Computed values

Calculations on In$_{6}$Al$_{3}$GaP$_{10}$ (space group Pm, monoclinic) with hybrid DFT (HSE06) yield a calculated direct gap E$_{g}$,dir of 1.897 eV and a hole eff. mass (directional harmonic avg.) of 0.260 mₑ. Calculations on CaBi$_{2}$HfO$_{6}$ (space group P$\bar{6}$m2, hexagonal) with B3PW91 yield a calculated direct gap E$_{g}$,dir of 2.237 eV and an optical transition energy (median) of 7.708 eV. With hybrid DFT (HSE06), we obtain for CoTeCl (space group P2$_{1}$/m, monoclinic) a calculated direct gap E$_{g}$,dir of 1.816 eV. Calculations on Rb$_{2}$TiBr$_{4}$I$_{2}$ (space group C2/m, monoclinic) with M08-HX yield a calculated direct gap E$_{g}$,dir of 5.119 eV.